Relaxed structures from a DFT study of these cases:
- an O vacancy with added NH near the interface of amorphous SiO2 on β-Ga2O3(-201)
- an O vacancy near the interface of amorphous SiO2 on β-Ga2O3(-201)

They can include metastable forms and reference structures, such as a clean host or a free molecule. Learned potentials proposed many of the starting structures, and made any amorphous part.

A periodic cell (Ga60HNO155Si33, charge +4), relaxed in r2SCAN:
250
Lattice="10.5862 0 0 0.3246 10.5813 0 0 0 27.0751" pbc="T T T"
Ga 4.094 6.832 0.316
Ga 7.992 0.595 0.367
Ga 10.267 2.887 0.612
Ga 1.754 4.767 0.675
O 9.767 1.116 0.859
O 3.507 5.163 0.876
O 5.818 7.168 0.914
O 8.046 9.404 0.915
O 8.982 6.525 1.052
O 2.064 0.361 1.224
O 1.417 3.045 1.152
Ga 6.368 8.844 1.295
O 10.763 8.888 1.272
O 6.931 1.656 1.412
O 3.022 8.002 1.377
O 4.118 2.398 1.523
O 6.287 4.483 1.509
O 5.128 10.123 1.503
O 9.073 3.85 1.577
O 0.838 5.977 1.703
Ga 0.141 0.086 2.28
Ga 7.461 3.232 2.333
Ga 4.526 4.13 2.253
Ga 9.028 8.475 2.284
Ga 5.329 1.192 2.362
Ga 2.435 2.087 2.426
Ga 6.59 6.143 2.364
Ga 1.442 7.58 2.422
Ga 3.514 9.619 2.393
Ga 9.688 5.458 2.542
O 7.195 7.997 2.984
O 0.784 1.518 3.345
O 1.713 9.333 3.328
O 9.531 10.053 3.287
O 2.978 3.677 3.421
O 5.07 5.686 3.403
O 10.034 7.288 3.416
O 3.505 0.769 3.453
O 5.785 2.879 3.466
O 7.946 5.292 3.454
O 6.371 0.103 3.645
O 8.524 2.273 3.674
O 10.707 4.38 3.744
O 4.528 8.553 3.663
O 2.298 6.549 3.786
Ga 8.043 0.59 4.204
Ga 10.225 2.682 4.227
Ga 1.829 4.826 4.243
Ga 4.027 6.898 4.266
Ga 6.187 9.044 4.262
Ga 1.539 9.449 5.223
Ga 3.408 0.957 5.307
Ga 5.598 3.086 5.29
Ga 7.778 5.22 5.306
Ga 9.934 7.337 5.286
O 1.04 7.782 5.841
O 3.219 9.857 5.845
O 5.093 1.412 5.88
O 7.285 3.549 5.883
O 9.462 5.666 5.897
O 0.051 0.048 6.032
O 6.585 6.414 6.028
O 8.736 8.523 6.016
O 7.886 0.719 6.076
O 2.249 2.154 6.086
O 10.08 2.817 6.09
O 4.433 4.268 6.074
O 1.676 4.931 6.101
O 3.848 7.045 6.106
O 6.017 9.169 6.087
Ga 6.104 0.365 7.124
Ga 0.683 1.575 7.102
Ga 8.3 2.463 7.115
Ga 2.879 3.688 7.112
Ga 10.497 4.558 7.107
Ga 5.054 5.796 7.101
Ga 2.08 6.682 7.084
Ga 7.209 7.923 7.098
Ga 4.239 8.81 7.109
Ga 9.397 10.055 7.069
O 9.495 1.226 8.13
O 1.094 3.327 8.148
O 3.279 5.437 8.11
O 0.536 6.093 8.13
O 5.454 7.55 8.089
O 2.686 8.219 8.113
O 7.613 9.678 8.096
O 4.863 10.359 8.132
O 6.757 1.878 8.19
O 8.949 3.971 8.174
O 1.699 0.508 8.345
O 8.224 6.839 8.344
O 10.415 8.964 8.284
O 3.911 2.643 8.374
O 6.08 4.726 8.355
Ga 9.937 7.282 8.838
Ga 3.376 0.975 8.928
Ga 7.77 5.149 8.929
Ga 1.519 9.408 8.875
Ga 5.588 3.065 8.991
Ga 5.279 7.645 9.931
Ga 7.442 9.834 9.944
Ga 9.335 1.373 9.997
Ga 0.913 3.448 10.008
Ga 3.104 5.564 9.953
O 4.806 5.969 10.494
O 6.947 8.146 10.502
O 9.144 10.264 10.451
O 0.44 1.779 10.59
O 2.598 3.913 10.566
O 4.135 8.878 10.627
O 1.979 6.79 10.731
O 9.803 7.325 10.698
O 1.33 9.469 10.728
O 5.989 0.405 10.834
O 3.247 1.17 10.791
O 7.613 5.211 10.807
O 5.482 3.187 10.883
O 10.325 4.577 10.923
O 8.214 2.427 11.072
Ga 7.998 7.024 11.604
Ga 10.22 9.202 11.633
Ga 0.461 6.176 11.696
Ga 2.642 8.331 11.749
Ga 4.659 10.395 11.742
Ga 5.744 4.918 11.814
Ga 1.465 0.754 11.911
Ga 6.591 1.866 11.943
Ga 3.552 2.885 11.883
Ga 8.772 4.056 11.96
O 8.669 8.64 12.512
O 2.972 10.021 12.647
O 10.411 0.171 12.695
O 6.356 6.476 12.666
O 4.818 1.605 12.848
O 4.196 4.412 12.849
O 0.717 7.875 12.828
O 2.007 2.318 12.911
O 8.977 5.936 12.944
O 1.417 5.144 12.976
O 3.608 7.255 12.985
N 5.648 9.369 13.075
O 6.989 3.671 13.16
O 7.522 0.747 13.343
O 9.718 3.019 13.341
Ga 7.472 9.507 13.548
Ga 9.261 1.258 13.551
Ga 3.07 5.663 13.631
Ga 0.869 3.535 13.715
Ga 5.318 7.619 13.728
H 4.726 1.593 13.809
Si 8.431 6.568 14.42
O 7.362 7.83 14.521
Si 0.572 7.885 14.469
Si 7.001 3.881 14.825
O 1.656 6.83 15.041
O 9.769 7.267 15.038
O 0.9 9.385 14.953
O 7.816 5.251 15.162
O 0.757 4.169 15.427
O 4.78 7.23 15.404
O 9.352 0.548 15.484
O 7.67 2.543 15.485
O 5.506 3.965 15.467
O 3.148 5.15 15.64
Si 1.501 5.476 15.965
Si 0.567 10.467 16.097
O 1.227 1.154 16.267
Si 8.126 1.295 16.4
O 3.284 2.778 16.378
Si 4.199 4.103 16.405
O 6.932 0.295 16.822
Si 4.841 8.036 16.772
O 3.909 9.388 16.822
O 6.387 8.468 17.094
Si 2.174 2.028 17.297
O 0.939 5.929 17.371
O 0.448 9.627 17.442
O 8.963 1.715 17.687
O 4.49 4.581 17.92
O 4.249 7.146 18
Si 6.784 9.763 17.976
O 3.085 1.089 18.212
O 8.128 4.128 18.166
O 1.335 2.982 18.298
Si 3.829 10.13 18.284
O 9.15 6.419 18.713
Si 4.88 5.907 18.82
O 6.481 6.114 18.787
Si 10.769 6.276 18.772
O 5.397 10.121 18.788
Si 8.496 2.722 18.866
Si 0.979 9.241 18.944
O 8.026 9.501 18.976
Si 7.908 5.449 19.092
O 2.572 9.487 19.107
O 0.756 7.684 19.26
O 7.12 2.16 19.515
Si 0.672 3.454 19.723
O 9.768 2.822 19.847
O 0.578 5.067 19.754
O 10.539 10.112 19.858
O 4.306 5.894 20.33
Si 8.989 9.773 20.268
O 7.888 4.944 20.627
Si 6.914 1.544 21.015
O 1.496 3.025 21.023
O 8.025 0.393 21.117
O 5.415 0.959 21.192
O 9.098 8.52 21.292
O 3.272 10.323 21.724
Si 4.383 5.581 21.938
Si 7.287 4.331 22.006
O 7.308 2.714 22.053
Si 4.133 0.815 22.164
O 5.728 4.721 22.172
O 3.526 2.278 22.387
Si 2.324 3.34 22.374
O 3.024 4.797 22.354
O 0.871 8.799 22.534
Si 9.815 8.638 22.748
Si 2.137 9.795 22.82
O 4.516 6.871 22.937
O 8.245 4.907 23.165
O 1.163 0.584 23.355
O 9.248 9.979 23.49
O 4.685 0.368 23.624
O 9.325 7.33 23.574
O 1.37 3.131 23.701
O 3.057 9.191 24.009
Si 8.269 6.211 24.111
O 6.736 6.665 24.265
Si 0.847 1.758 24.389
Si 5.207 7.138 24.404
Si 4.385 9.887 24.649
O 9.85 1.613 24.729
O 5.442 8.699 24.845
Si 8.959 0.232 24.865
O 8.705 5.783 25.6
O 4.267 6.575 25.594
O 7.631 0.684 25.657
O 1.558 1.49 25.852
O 9.909 9.716 25.92
O 3.705 0.01 26.071
O 0.236 7.231 26.311
O 1.795 9.401 26.336
Si 2.209 0.227 26.649
O 10.712 4.629 26.709
Si 9.784 6.039 26.742
Si 0.363 8.788 26.683

A periodic cell (Ga60HNO155Si33, charge +4), relaxed in r2SCAN:
250
Lattice="10.5862 0 0 0.3246 10.5813 0 0 0 27.0751" pbc="T T T"
Ga 4.099 6.82 0.306
Ga 7.997 0.581 0.37
Ga 10.27 2.875 0.597
Ga 1.762 4.753 0.663
O 9.773 1.105 0.856
O 3.515 5.149 0.863
O 5.823 7.151 0.907
O 8.052 9.387 0.905
O 8.994 6.521 1.047
O 2.063 0.354 1.226
O 1.416 3.037 1.154
Ga 6.374 8.827 1.283
O 10.771 8.878 1.262
O 6.933 1.64 1.411
O 3.026 7.988 1.366
O 4.119 2.383 1.515
O 6.292 4.468 1.501
O 5.132 10.104 1.495
O 9.077 3.839 1.565
O 0.846 5.961 1.693
Ga 4.531 4.114 2.243
Ga 0.149 0.071 2.272
Ga 7.466 3.219 2.324
Ga 9.038 8.45 2.269
Ga 5.329 1.175 2.354
Ga 2.438 2.073 2.422
Ga 6.594 6.127 2.357
Ga 1.452 7.56 2.413
Ga 3.52 9.599 2.385
Ga 9.698 5.44 2.531
O 7.203 7.977 2.972
O 0.791 1.499 3.343
O 1.721 9.31 3.321
O 9.537 10.032 3.271
O 3.512 0.748 3.446
O 2.985 3.659 3.417
O 7.955 5.275 3.445
O 5.077 5.667 3.397
O 10.047 7.267 3.408
O 5.788 2.861 3.457
O 6.373 0.083 3.634
O 8.53 2.258 3.664
O 10.713 4.365 3.74
O 4.534 8.531 3.655
O 2.304 6.529 3.782
Ga 8.048 0.57 4.18
Ga 10.231 2.665 4.213
Ga 1.836 4.806 4.24
Ga 6.195 9.021 4.247
Ga 4.033 6.876 4.26
Ga 1.55 9.414 5.213
Ga 3.417 0.926 5.298
Ga 5.602 3.061 5.278
Ga 7.789 5.196 5.295
Ga 9.95 7.3 5.277
O 1.051 7.751 5.845
O 3.227 9.826 5.838
O 5.102 1.387 5.873
O 7.291 3.526 5.869
O 9.471 5.635 5.902
O 0.058 0.018 6.01
O 6.593 6.388 6.017
O 8.744 8.486 5.993
O 7.896 0.688 6.051
O 2.26 2.126 6.077
O 10.092 2.79 6.08
O 4.44 4.239 6.072
O 1.684 4.903 6.101
O 3.855 7.014 6.103
O 6.024 9.139 6.073
Ga 9.405 10.015 7.033
Ga 6.114 0.329 7.106
Ga 0.695 1.542 7.078
Ga 8.312 2.431 7.08
Ga 2.888 3.656 7.11
Ga 10.511 4.525 7.113
Ga 5.063 5.769 7.091
Ga 2.092 6.648 7.089
Ga 7.219 7.893 7.081
Ga 4.247 8.779 7.099
O 9.5 1.187 8.098
O 3.287 5.398 8.118
O 0.55 6.061 8.138
O 5.463 7.523 8.085
O 2.702 8.184 8.119
O 7.627 9.639 8.067
O 4.868 10.326 8.117
O 6.785 1.841 8.166
O 1.108 3.295 8.154
O 8.96 3.923 8.174
O 1.697 0.47 8.316
O 6.096 4.702 8.331
O 8.239 6.809 8.332
O 10.422 8.931 8.262
O 3.922 2.606 8.366
Ga 9.948 7.254 8.83
Ga 3.374 0.938 8.911
Ga 5.61 3.03 8.948
Ga 7.785 5.118 8.905
Ga 1.524 9.374 8.86
Ga 9.348 1.308 9.944
Ga 5.285 7.612 9.927
Ga 7.447 9.786 9.913
Ga 0.94 3.407 10.025
Ga 3.13 5.487 9.966
O 9.152 10.207 10.428
O 4.823 5.933 10.495
O 6.968 8.094 10.481
O 0.423 1.744 10.578
O 2.628 3.842 10.609
O 9.827 7.297 10.697
O 4.169 8.839 10.68
O 1.341 9.407 10.708
O 5.992 0.359 10.752
O 3.155 1.096 10.755
O 5.612 3.174 10.813
O 7.66 5.166 10.787
O 2.034 6.722 10.792
O 10.35 4.554 10.928
O 8.331 2.255 11.285
Ga 8.019 6.998 11.59
Ga 10.232 9.145 11.618
Ga 0.481 6.145 11.71
Ga 5.786 4.845 11.773
Ga 2.665 8.294 11.766
Ga 4.652 10.456 11.79
Ga 1.462 0.689 11.894
Ga 6.469 1.805 11.964
Ga 3.543 2.759 11.976
Ga 8.786 4.092 11.997
O 8.677 8.602 12.527
O 6.377 6.412 12.625
O 10.39 0.138 12.651
O 2.956 9.964 12.664
O 4.783 1.528 12.754
O 4.236 4.333 12.807
O 0.732 7.856 12.842
O 1.943 2.273 12.922
O 8.983 5.933 12.946
Ga 9.153 1.383 13.01
O 1.404 5.119 13.027
N 5.702 9.363 13.005
O 3.643 7.207 13.077
O 6.992 3.681 13.154
O 7.493 0.737 13.354
O 9.71 3.082 13.375
Ga 3.1 5.547 13.527
Ga 5.415 7.6 13.642
Ga 7.514 9.513 13.565
Ga 0.863 3.496 13.789
Si 8.416 6.56 14.423
O 7.29 7.79 14.524
Si 0.555 7.929 14.484
Si 6.991 3.865 14.824
O 9.747 7.287 15.023
O 0.887 9.425 14.952
O 1.669 6.928 15.113
O 7.809 5.245 15.16
H 3.613 7.538 15.19
O 4.57 7.583 15.403
O 7.65 2.552 15.501
O 5.494 4.019 15.466
O 0.778 4.22 15.465
O 9.271 0.432 15.597
O 3.183 5.221 15.615
Si 1.523 5.533 15.981
Si 0.499 10.485 16.119
O 1.162 1.185 16.315
Si 8.124 1.301 16.405
O 3.209 2.843 16.398
Si 4.186 4.118 16.399
O 6.865 0.397 16.899
Si 4.768 8.214 16.931
O 3.792 9.501 16.955
O 6.32 8.576 17.108
Si 2.098 2.09 17.319
O 0.983 5.964 17.408
O 0.508 9.597 17.453
O 8.943 1.77 17.699
O 4.482 4.619 17.91
O 4.208 7.172 18.013
Si 6.738 9.868 18.023
O 8.103 4.183 18.173
O 3.029 1.213 18.292
O 1.258 3.051 18.312
Si 3.759 10.263 18.415
O 6.472 6.184 18.745
O 9.154 6.468 18.699
Si 4.879 5.929 18.82
Si 10.775 6.319 18.793
Si 8.467 2.77 18.865
O 5.344 10.187 18.854
Si 0.957 9.277 18.981
O 7.964 9.527 19.014
Si 7.898 5.513 19.081
O 2.532 9.585 19.236
O 0.766 7.717 19.31
O 7.091 2.209 19.523
Si 0.624 3.503 19.752
O 0.545 5.117 19.795
O 10.485 10.155 19.848
O 9.716 2.883 19.881
O 4.324 5.913 20.333
Si 8.949 9.811 20.286
O 7.84 5.034 20.623
Si 6.904 1.605 21.026
O 1.465 3.064 21.043
O 7.992 0.433 21.135
O 5.4 1.038 21.216
O 9.082 8.557 21.305
O 3.279 10.384 21.742
Si 4.376 5.611 21.947
Si 7.28 4.389 22.004
O 7.324 2.774 22.052
Si 4.129 0.879 22.195
O 5.715 4.746 22.201
O 3.506 2.333 22.422
Si 2.299 3.388 22.388
O 3.004 4.845 22.353
O 0.876 8.843 22.523
Si 9.821 8.678 22.749
Si 2.138 9.841 22.823
O 4.521 6.909 22.934
O 8.256 4.963 23.148
O 1.153 0.623 23.363
O 9.26 10.023 23.486
O 4.688 0.417 23.647
O 9.34 7.375 23.587
O 1.352 3.174 23.721
O 3.059 9.231 24.009
Si 8.28 6.253 24.11
O 6.746 6.705 24.266
Si 0.843 1.792 24.404
Si 5.213 7.168 24.402
Si 4.389 9.919 24.655
O 9.85 1.638 24.763
O 5.443 8.729 24.845
Si 8.965 0.25 24.874
O 8.714 5.801 25.592
O 4.274 6.586 25.583
O 7.632 0.688 25.663
O 1.564 1.511 25.861
O 9.911 9.714 25.912
O 3.707 0.03 26.082
O 0.252 7.229 26.305
O 1.796 9.414 26.327
Si 2.209 0.239 26.651
O 10.718 4.623 26.696
Si 9.797 6.039 26.734
Si 0.369 8.789 26.674

A periodic cell (Ga60HNO155Si33, charge +2), relaxed in r2SCAN:
250
Lattice="10.5862 0 0 0.3246 10.5813 0 0 0 27.0751" pbc="T T T"
Ga 4.101 6.832 0.298
Ga 7.996 0.601 0.366
Ga 10.271 2.896 0.62
Ga 1.759 4.774 0.685
O 9.779 1.119 0.856
O 3.514 5.169 0.88
O 5.824 7.173 0.908
O 8.053 9.407 0.911
O 1.424 3.046 1.147
O 8.97 6.538 1.057
O 2.074 0.354 1.226
Ga 6.378 8.844 1.295
O 10.766 8.893 1.272
O 6.944 1.647 1.423
O 3.041 8.003 1.381
O 4.124 2.397 1.512
O 6.295 4.483 1.492
O 5.142 10.122 1.517
O 9.079 3.857 1.581
O 0.842 5.978 1.707
Ga 0.147 0.085 2.279
Ga 7.462 3.233 2.316
Ga 4.543 4.125 2.252
Ga 6.599 6.134 2.344
Ga 9.039 8.465 2.273
Ga 5.334 1.202 2.355
Ga 2.452 2.091 2.42
Ga 1.478 7.561 2.42
Ga 3.524 9.615 2.396
Ga 9.698 5.464 2.534
O 7.2 8.002 2.982
O 0.79 1.518 3.341
O 1.716 9.324 3.33
O 9.533 10.052 3.285
O 2.986 3.673 3.425
O 5.089 5.689 3.403
O 10.037 7.288 3.422
O 3.504 0.759 3.458
O 5.776 2.888 3.462
O 7.956 5.305 3.454
O 6.366 0.112 3.662
O 8.524 2.283 3.68
O 4.532 8.558 3.68
O 10.71 4.388 3.753
O 2.317 6.549 3.795
Ga 8.043 0.599 4.187
Ga 10.227 2.686 4.208
Ga 1.838 4.831 4.229
Ga 4.041 6.892 4.261
Ga 6.195 9.047 4.258
Ga 1.548 9.432 5.219
Ga 3.419 0.945 5.301
Ga 5.6 3.082 5.277
Ga 7.779 5.219 5.295
Ga 9.939 7.327 5.283
O 5.096 1.415 5.896
O 7.281 3.555 5.892
O 9.457 5.664 5.914
O 1.028 7.785 5.865
O 3.217 9.855 5.862
O 0.062 0.039 6.032
O 6.592 6.411 6.036
O 8.736 8.513 6.019
O 7.893 0.716 6.073
O 2.264 2.145 6.09
O 10.088 2.813 6.084
O 4.443 4.261 6.084
O 1.68 4.925 6.098
O 3.858 7.041 6.108
O 6.023 9.167 6.09
Ga 9.404 10.041 7.048
Ga 6.108 0.36 7.123
Ga 0.702 1.565 7.083
Ga 8.307 2.46 7.09
Ga 2.893 3.682 7.104
Ga 10.507 4.552 7.098
Ga 5.059 5.791 7.095
Ga 2.084 6.678 7.073
Ga 7.21 7.921 7.101
Ga 4.241 8.805 7.111
O 9.506 1.221 8.107
O 1.098 3.32 8.145
O 3.281 5.429 8.108
O 0.542 6.083 8.138
O 5.459 7.547 8.094
O 2.694 8.204 8.118
O 7.616 9.679 8.1
O 4.87 10.354 8.141
O 6.781 1.873 8.208
O 8.958 3.951 8.19
O 8.23 6.836 8.348
O 10.411 8.966 8.29
O 1.701 0.506 8.357
O 3.912 2.639 8.389
O 6.087 4.726 8.357
Ga 9.944 7.279 8.837
Ga 3.384 0.966 8.944
Ga 7.778 5.146 8.919
Ga 1.526 9.395 8.864
Ga 5.593 3.064 8.978
Ga 9.365 1.346 9.945
Ga 3.106 5.568 9.944
Ga 5.273 7.649 9.934
Ga 7.424 9.847 9.947
Ga 0.909 3.457 9.998
O 4.803 5.968 10.491
O 6.948 8.148 10.49
O 9.131 10.272 10.453
O 0.435 1.792 10.597
O 2.592 3.919 10.569
O 4.141 8.885 10.634
O 1.99 6.792 10.732
O 9.803 7.327 10.701
O 1.325 9.46 10.714
O 5.969 0.416 10.838
O 3.242 1.176 10.807
O 7.622 5.194 10.806
O 5.527 3.193 10.879
O 10.329 4.597 10.91
O 8.329 2.311 11.267
Ga 7.983 7.05 11.622
Ga 10.223 9.184 11.617
Ga 0.482 6.182 11.693
Ga 5.732 4.93 11.819
Ga 2.652 8.339 11.751
Ga 4.655 10.374 11.787
Ga 1.483 0.728 11.91
Ga 3.511 2.89 11.899
Ga 6.52 1.873 11.968
Ga 8.78 4.146 11.991
O 8.668 8.657 12.509
O 10.401 0.177 12.665
O 6.364 6.477 12.658
O 2.963 10.015 12.66
O 4.185 4.413 12.846
O 0.719 7.866 12.827
O 4.773 1.626 12.865
O 1.981 2.315 12.921
O 8.97 5.951 12.948
Ga 9.157 1.41 13.017
O 1.424 5.142 12.984
O 3.627 7.26 12.981
N 5.681 9.39 13.113
O 6.971 3.668 13.173
O 7.486 0.771 13.346
O 9.71 3.115 13.352
Ga 3.074 5.682 13.636
Ga 7.502 9.518 13.593
Ga 0.871 3.538 13.745
Ga 5.343 7.635 13.722
H 4.697 1.617 13.827
Si 8.431 6.566 14.441
O 7.394 7.835 14.548
Si 0.58 7.88 14.469
Si 6.999 3.858 14.842
O 0.898 9.375 14.943
O 1.682 6.832 15.036
O 9.797 7.221 15.046
O 7.808 5.24 15.166
O 4.802 7.225 15.396
O 7.662 2.531 15.505
O 5.494 3.939 15.479
O 0.759 4.182 15.45
O 9.272 0.398 15.573
O 3.153 5.145 15.658
Si 1.512 5.489 15.973
Si 0.499 10.441 16.092
O 1.157 1.147 16.267
Si 8.117 1.251 16.388
O 3.249 2.764 16.385
Si 4.186 4.077 16.416
O 6.865 0.324 16.847
Si 4.842 8.023 16.769
O 3.901 9.368 16.827
O 6.375 8.467 17.122
Si 2.121 2.006 17.285
O 0.945 5.956 17.374
O 0.504 9.564 17.433
O 8.92 1.705 17.697
O 4.485 4.552 17.932
O 4.234 7.118 17.98
Si 6.757 9.778 17.987
O 3.028 1.058 18.199
O 8.11 4.134 18.161
O 1.306 2.97 18.3
Si 3.809 10.111 18.287
O 9.136 6.425 18.697
Si 4.867 5.894 18.816
O 6.468 6.111 18.782
Si 10.755 6.278 18.771
O 5.369 10.124 18.804
Si 8.458 2.719 18.857
Si 0.99 9.217 18.946
O 8.007 9.52 18.987
Si 7.897 5.453 19.088
O 2.583 9.447 19.134
O 0.745 7.669 19.299
O 7.08 2.187 19.529
Si 0.634 3.444 19.72
O 0.545 5.057 19.741
O 9.729 2.82 19.843
O 10.545 10.111 19.834
O 4.297 5.894 20.325
Si 8.996 9.793 20.26
O 7.886 4.959 20.625
Si 6.921 1.556 21.028
O 1.444 3.036 21.032
O 8.068 0.436 21.099
O 5.449 0.918 21.23
O 9.097 8.549 21.294
O 3.288 10.308 21.725
Si 4.379 5.591 21.939
Si 7.287 4.347 22.009
O 7.314 2.729 22.062
Si 4.134 0.816 22.167
O 5.725 4.726 22.16
O 3.535 2.294 22.28
O 3.016 4.801 22.337
Si 2.326 3.34 22.352
O 0.872 8.802 22.537
Si 9.812 8.659 22.755
Si 2.149 9.791 22.824
O 4.503 6.879 22.926
O 8.256 4.92 23.158
O 1.173 0.589 23.332
O 9.257 10.007 23.49
O 9.308 7.35 23.571
O 4.627 0.436 23.66
O 1.413 3.119 23.704
O 3.058 9.194 24.02
Si 8.258 6.222 24.116
O 6.721 6.643 24.253
Si 0.881 1.747 24.391
Si 5.202 7.153 24.395
O 9.887 1.617 24.741
Si 4.396 9.887 24.652
O 5.481 8.721 24.767
Si 8.971 0.248 24.877
O 8.709 5.798 25.598
O 4.262 6.598 25.583
O 7.651 0.717 25.659
O 1.612 1.47 25.837
O 9.911 9.712 25.912
O 4.055 10.538 26.102
O 0.232 7.235 26.315
O 1.795 9.396 26.337
Si 2.233 0.204 26.655
O 10.71 4.637 26.713
Si 0.363 8.791 26.685
Si 9.778 6.045 26.751
